Simulation summary

crystal, system, functional, remark, F 1s core-level shift (CLS) from the line of F bound to H in gas-phase HF [eV]
amorphous HfO2 surface at a coverage of 6.7 F atoms per nm², "F atom (bonded to H, and to Hf of the surface; donating an H bond to F) of intact adsorbed HF, coverage 0.84 per nm²", HSE06 ΔSCF on r2SCAN+rVV10 geometries, "not checked against measurements; one small patch, and a learned potential made the glass; the surface is metastable, as it has a lower form; at best metastable, as a reacted form is lower; a bond of the surface opens", -1.42